Computed values

Calculations on the reaction Ru(tmm)(CO)3 → Ru(tmm)(CO)2* + CO (Ru(tmm)(CO)3 = tricarbonyl(trimethylenemethane)ruthenium) at a full inhibitor layer of butylphosphonic acid (bound by BuPO3H2 + OH* → PC4H10O3* + H2O; 3.4 per nm²) on amorphous TiO2 with 4.1 OH per 100 Å² of surface (1.46 nm² periodic slab, gas held at 10 Pa) with transition-state theory on optB88-vdW//r²SCAN+rVV10 (remark: not checked against measurements; one patch of a glass that a learned potential made; with estimated vibrations) yield a decadic logarithm of the rate coefficient in s⁻¹ for reaction out of the adsorbed state at 250 °C of -9.5.
With r²SCAN-D4//ωB97X-D3(BJ), we obtain for gaseous Al(iPr) (name: isopropylaluminium) (remark: this method's mean absolute error is over its lab check's limit) a first vertical ionization energy of 7.16 eV.
With RPBE//rev-vdW-DF2, we obtain for the reaction Ti(CH3CH(CH3)O)(CH3C(CH3)O)* → Ti(CH3CH(CH3)O)* + CH3C(CH3)O* on N/Ti-terminated TiN(100) an activation barrier relative to the adsorbed reactant of 1.81 eV.
With r²SCAN, we obtain for the oxygen vacancy near the interface between Al2O3 and As-terminated In0.5Ga0.5As(001) (2.8 Å into the amorphous Al2O3 from interface 1, the upper As-terminated (001) face of In0.5Ga0.5As against Al2O3, at a site bonded to 3 Al, Fermi level at the VBM of In0.5Ga0.5As, against O2 molecules) (remark: one site in one model; not checked against measurements) a ΔEf, charge state 0 of 6.61 eV.
With HSE, we obtain for the Mn interstitial (Mn(i)) in wurtzite GaN (P6_3mc, no. 186) (minimum-energy geometry along the jump path) (remark: a rival form or path lies close; the supercell may bias an open shell's anisotropy; not checked against measurements) an algebraically smallest eigenvalue of Pij, the elastic dipole tensor, in the +2 charge state with EF at the valence-band edge (positive if the crystal expands) of 12.9 eV, a P2 (principal elastic dipole components ordered P1 ≤ P2 ≤ P3, positive = expansive), q = +2, EF = E_VBM of 20.1 eV and a most positive principal value of the elastic dipole tensor for charge state +2, Fermi level pinned at the VBM (positive for an expansive defect) of 20.1 eV.
With ωB97M-V//ωB97X-D3(BJ), we obtain for the gas-phase ligand exchange Cu(Me-amd) + AlCl3 → CuCl + Al(Me-amd)Cl2 (Me-amd: N,N'-dimethylacetamidinate) (remark: not checked against measurements) a TS enthalpy at 298 K relative to separated reactants (singlet pathway, step 2 of 2) of -229.5 kJ/mol.
With HSE, we obtain for the In vacancy (V(In)) in ZnGaInO4 (P2/m, no. 10) (ordered cation arrangement, most stable geometry at each charge q) (remark: a doubtful state; the supercell may bias an open shell's anisotropy; not checked against measurements) a change in defect formation energy at -1.5% volumetric strain under hydrostatic deformation, charge state 0 of 112 meV, a change in defect formation energy at +1.5% volumetric strain under hydrostatic deformation, charge state 0 of -143 meV, an E_form(ε_biax = -2%) − E_form(ε_biax = 0), (001) plane, q = 0 of -268 meV, an E_form(ε_biax = +2%) − E_form(ε_biax = 0), (001) plane, q = 0 of 41 meV, a ΔEf (q = 0) at -1% strain under uniaxial stress along [100] of -34 meV and a ΔEf (q = 0) at +1% strain under uniaxial stress along [100] of 20 meV.
With DD-RSH-CAM, we obtain for interstitial Ti in ferroelectric LiTaO3 (R3c) (remark: a lower state may be missing; the guest may have taken a host atom's site; this method missed its lab check on levels) a 0–0 transition energy for hole capture starting from charge state +3 of 4.16 eV, a reorganization energy for hole capture by the q = +3 defect of 1.35 eV, a mean phonon energy of the q → q + 1 hole-capture transition with q = +3 of 76 meV, a HR factor S, lower limit (h⁺ capture, charge state +3) of 17.8, a classical barrier ΔEb for non-radiative hole capture in the +3 charge state of 1.46 eV and an emission maximum assuming radiative hole capture by a center of charge +3 of 2.81 eV.
With rev-vdW-DF2, we obtain for an ordered monolayer of the amine C10H6F17N (R-NH2 → RNH2*, R = 1H,1H,2H,2H-perfluorodecyl) on bare α-Al2O3(0001) (2.04 molecules per nm², 2 per cell) (remark: not checked against measurements) a grafting energy per molecule from the vapour onto the ungrafted surface (favourable when negative) of -2.58 eV and an area-normalized reaction energy with respect to the uncoated substrate and the vapor (negative values favorable) of -5.3 eV/nm².
With GGA-PBEsol, we obtain for the band of the N-H stretch of hydrogen-bonded NH2 bonded to two Si (the higher in wavenumber of 2 such; one mode per cell) at the reacting site before the step N-MoF5* + N2H4 → N-MoF4(NHNH2)* + HF (earlier: MoF6 binds at N-H and loses F as HF; one surface proton had also moved) on β-Si3N4(0001) functionalized with NH2 at 6.0/nm² and NH at 6.0/nm² (cell covering 1.5 square nanometres) (remark: such values missed their lab check in r2SCAN+rVV10) a harmonic wavenumber of 2745 cm-1.
With PBEsol ΔSCF on r²SCAN+rVV10 geometries, we obtain for an N atom (in C6H16NSi; bonded to 2 C and Si; accepting an H bond from O) of reacted SiH3(NiPr2) (split into C6H16NSi (on O) and H (on Si)) on a-SiO2 functionalized with OH at 4.1 groups/nm² (surface coverage 0.69 nm⁻²) (remark: not checked against measurements; one small patch, and a learned potential made the glass; the surface is metastable, as it has a lower form; other products may be lower) a N 1s core-level shift (CLS) referenced to N coordinated by 2 C and Si in gas-phase SiH3(NiPr2) of 0.63 eV.
With rev-vdW-DF2, we obtain for the reaction AlH(N(CH3)2)* → AlH* + N(CH3)2* on Al/Ni-terminated NiAl(110) a transition-state Al–N bond length for the bond being broken of 2.89 Å, a ν_imag of the transition state (magnitude, slab frozen) of 124 cm-1, a Q_ads^TS (Bader, net) of 0.14 e and a zero-point energy correction to the forward activation energy of -0.04 eV.
With DFT-LDA, we obtain for monoclinic (P21/c) Hf0.5Zr0.5O2 with Si on 6.25% of the cation sites and uncompensated vacancies on 3.12% of the O sites (stress-free, one quasi-random Hf15Zr15Si2O62 cell) (remark: not checked against measurements) a minimum pseudocubic lattice parameter of 5.061 Å, a length of the middle pseudocubic axis of 5.080 Å and a pseudocubic long-axis length of 5.265 Å.
Calculations on the N–vacancy complex (N(As)–V(Ga)) in ZB GaAs (charge -2, spin 1/2, about C1 symmetry, nucleus: Ga with 4 As at 2.47 to 2.50 Å, 5.77 Å from the atom with the most spin) with HSE yield a ∫(ρ↑ − ρ↓) dV over the atom's Voronoi cell of 0.037 electrons, an atomic s spin population ρs (PAW sphere) of 0.003 electrons, a local p-channel spin population (PAW-sphere projection) of 0.023 electrons and a d contribution to the site's PAW-sphere spin magnetisation of 0.005 electrons.
With LDA on r²SCAN geometries, we obtain for the deformation-type intrinsic stacking fault (I2) on (0001) in InN (P6_3mc, no. 186) (2% biaxial compressive strain in the plane) (remark: not checked against measurements) a planar fault energy of 53.8 mJ/m².
With HSE06 on r²SCAN+rVV10 geometries, we obtain for α-PbO2-structured TiO2 with 2 Er replacing Ti and 1 vacant O site for every 16 formula units (lowest-energy configuration found, zero stress) (remark: the same calculation in r2SCAN+rVV10 missed its lab check; the rutile cell can't hold a distortion that may lower it; the α-PbO2-type cell is partly reconstructed; these methods wrongly put other TiO2 phases below rutile; the α-PbO2-type cell's phonons weren't tested) a total energy with respect to the rutile phase of -21.1 meV per formula unit.
Calculations on H_i in a-In-Zn-O (In:Zn = 1:2) with HSE06 (relaxed in HSE06) (remark: a learned potential made the glass; not checked against measurements; in r2SCAN it would probably ionise first at some sites; a larger cell would probably lower r2SCAN's barrier at some sites) yield a SD over sites of the lowest one-hop barrier, H moving among the metal atoms, q = -1 of 0.36 eV.
Calculations on ZB Al0.67Sc0.33N:Mg,O (4.17% of cations replaced by Mg, 4.17% of anions by O) (zero external stress, random alloy modelled by one Al30Sc16Mg2N46O2 SQS) with HSE06 on r²SCAN+rVV10 geometries (remark: not checked against measurements) yield a VBM position with the wurtzite VBM as zero, anion-aligned of -0.17 eV and an E_CBM − E_CBM(wurtzite), aligned at the anions of -0.70 eV.
Calculations on vanadium incorporated on the Al sublattice in wurtzite AlN (N_defect = 1e20 cm^-3, charge state +2, free-carrier scattering omitted) with HSE06 (partly with r²SCAN force constants) + T-matrix and Boltzmann transport (remark: the same calculation in r2SCAN missed its lab check on dopants that give free carriers; the defect's scattering is probably a little low) yield an average phonon-defect scattering rate at 2 THz of 0.26 ns⁻¹, an average phonon-defect scattering rate at 3 THz of 1.4 ns⁻¹, an average phonon-defect scattering rate at 4 THz of 4.9 ns⁻¹, an average phonon-defect scattering rate at 6 THz of 39 ns⁻¹, an average phonon-defect scattering rate at 8 THz of 70 ns⁻¹ and an average phonon-defect scattering rate at 12 THz of 120 ns⁻¹.
With rev-vdW-DF2, we obtain for Ir(EtCp)(CO)2 adsorbed on Ir(111) (remark: this method missed its lab check on binding energies) an adsorption Gibbs free energy ΔG_ads(T, p) at T = 200 °C and p = 10 Pa, harmonic approximation of -2.16 eV, an adsorption Gibbs free energy ΔG_ads(T, p) at T = 300 °C and p = 10 Pa, harmonic approximation of -1.84 eV and an adsorption Gibbs free energy ΔG_ads(T, p) at T = 400 °C and p = 10 Pa, harmonic approximation of -1.53 eV.
With ωB97M-V//ωB97X-D3(BJ), we obtain for the gas-phase dissociation HfCpF⁻ → HfCp + F⁻ (remark: not checked against measurements) a fragmentation energy at 0 K of 4.12 eV.
With harmonic transition-state theory on rev-vdW-DF2, we obtain for the reaction HCl* + O* → OH* + Cl* on Si-terminated tetragonal WSi2(112) (remark: this method missed its lab check on barriers; the surface itself rearranges; a lower minimum lies just before the saddle) a log₁₀(k1/s⁻¹), forward step, per site with θ = 1 for each adsorbed reactant, T = 200 °C of 12.4, a log₁₀(k1/s⁻¹), forward step, per site with θ = 1 for each adsorbed reactant, T = 300 °C of 12.2 and a log₁₀(k1/s⁻¹), forward step, per site with θ = 1 for each adsorbed reactant, T = 400 °C of 12.1.
With ωB97M-V without VV10//ωB97X-D3(BJ), we obtain for gaseous Mo(OAc)2 (name: bis(acetato)molybdenum) a dipole moment μ of 0.00 D.
With PBEsol + Landauer transport, we obtain for the hydrogen-containing Σ = 5 (001) twist boundary in face-centred cubic Cu (interstitial solute, N/A = 3.13 nm⁻²) (remark: the same calculation in r2SCAN missed its lab check on pure metals' clean boundaries; may not be converged) a solute contribution to the specific grain boundary resistance of 0.059 fΩ m², a Sharvin-corrected specific resistance of 0.219 fΩ m², a mean electron reflectivity of 19.5 % and a conductance per area from the Landauer formula of 0.8930 ×10¹⁵ S/m².
With PBE0-D3(BJ)//ωB97X-D3(BJ), we obtain for the gas-phase ion-pair dissociation e⁻ + La(SiH3)Cl2 → La(SiH3)Cl⁺ + Cl⁻ + e⁻ (remark: not checked against measurements) a thermodynamic threshold energy at 0 K of 7.49 eV.
With HSE06-D3(BJ)//r²SCAN+rVV10, we obtain for the reaction B2H6(g) → BH3* + BH3(g) (dissociative adsorption) at the two atoms of one dimer (bare Si and bare Si) on Si(001)-(2×1) with all other surface sites capped by Cl (cell cross-section 2.36 nm² parallel to the surface) (remark: not checked against measurements) an E_ads before reaction (negative = bound) of -0.53 eV and an overall reaction energy, from separated reactants to separated products of -0.10 eV.
Calculations on CsCl-type MgLa (r2SCAN-optimized geometry) with GGA-PBEsol yield an areal ballistic conductance for transport normal to the (001) plane of 0.426 ×10¹⁵ S/m², an areal ballistic conductance for transport normal to the (110) plane of 0.487 ×10¹⁵ S/m² and an areal ballistic conductance for transport normal to the (111) plane of 0.500 ×10¹⁵ S/m².
With a collision-limit estimate on PBE0-D3(BJ), we obtain for the gas-phase reaction YCl2(NHtBu) → YCl2 + NHtBu (remark: not checked against measurements) a maximum possible log10 k∞ at 200 °C, k∞ in s⁻¹ of -23.2, a maximum possible log10 k∞ at 300 °C, k∞ in s⁻¹ of -15.7 and a maximum possible log10 k∞ at 400 °C, k∞ in s⁻¹ of -10.5.
Calculations on Pt(i) diffusion in β-Ga2O3 (path: the lowest for long-range travel along one line, charge +2) with r²SCAN (remark: a rival form or path lies close; not checked against measurements) yield a lowest principal value of the migration dipole tensor, P_saddle − ⟨P_ground⟩ with the ground state averaged over its orientations (positive when it dilates the lattice) of -8.4 eV, a middle eigenvalue of ΔP = P_saddle − ⟨P_ground state⟩, with ⟨ ⟩ the average over orientations (positive for lattice expansion) of 2.9 eV and a largest principal value of the saddle-point elastic dipole tensor relative to the orientationally averaged ground-state dipole tensor (positive for lattice expansion) of 8.1 eV.
Calculations on the reaction CHCOH* → CCOH* + H* on Rh(211) with RPBE//rev-vdW-DF2 yield an activation barrier relative to the adsorbed reactant of 0.29 eV and a TS energy vs. gas-phase reactant of -2.45 eV.
Calculations on an O atom (bonded to 4 In at 2.14 to 2.31 Å) in amorphous In-Ga oxide (In:Ga = 3:1) (defect-free, quenched sample 3) with HSE06 on r²SCAN geometries (remark: such values missed their lab check; a learned potential made the glass) yield an oxygen-17 quadrupolar coupling C_Q of 2.34 MHz.
Calculations on a 5-layer stack of InSe in AbbA CaaC AbbA CaaC AbbA stacking (anion positions in capital letters, lowest atomic plane first) with optB86b-vdW (remark: not checked against measurements) yield a lattice constant a (taken from the isolated layer and kept fixed) of 4.022 Å, a binding energy per pair of adjacent layers of 18.83 meV/Å^2, a dipole potential step (upper vacuum relative to lower vacuum) of 0.0 mV and an out-of-plane dipole moment per unit area P_2D (positive upward) of 0.000 pC/m.